Crystal  Space group  Case  Method  N(E) within ~0.4 eV of EF [states/eV per atom]
Mg3Pt12Ge  P4/mmm, no. 123  neutral antisite magnesium on the platinum sublattice (MgPt) (site 3 of 5), 32-atom simulation cell  DFT (r2SCAN)  0.608
WSnS2Te2  P1, no. 1  -  HSE06+D3(BJ)  0.189
4Hc-tantalum(IV) selenide  P63mc, no. 186  tin-on-tantalum substitution (SnTa) (site 1 of 2), 1 of 12 replaced  HSE06+D3(BJ)  0.530
NbIr7  Fm-3m, no. 225  ruthenium-on-iridium substitution (RuIr) (next to 12 Ir), 1 of 28 replaced  HISS  0.496
Ti2TaNbC3  R3m, no. 160  neutral antisite titanium on the tantalum sublattice (TiTa), 28-atom simulation cell  r2SCAN+SOC  0.529
MgScPt4Si2  Amm2  neutral Mg-on-Si antisite (9-fold site), 24-atom cell  r2SCAN+SOC  0.314
MgLaAg  P31m, no. 157  platinum-on-silver substitution (PtAg) (next to 3 La and 6 Mg), 1 of 9 replaced  AM05  0.979
In3NAsSb  Cm  neutral In vacancy (site 1 of 3), 36-atom cell  hybrid DFT (HSE06)  0.126
B7N5P2  R3m, no. 160  tellurium-on-phosphorus substitution (TeP) (site 1 of 2), 16.7% Te doping  GFN1-xTB (tight binding)  0.171
Ir3RhAl6  P3m1, no. 156  neutral iridium-site vacancy (VIr) (site 2 of 3), 30-atom simulation cell  hybrid DFT (HSE06)  0.364
Cu14ZnGe  Amm2, no. 38  neutral copper-site vacancy (VCu) (site 2 of 7), 48-atom simulation cell  hybrid DFT (HSE06)  0.238
Ti3Nb2W2N7  P3m1, no. 156  hafnium-on-tungsten substitution (HfW) (site 2 of 2), 25% Hf doping  rVV10  0.448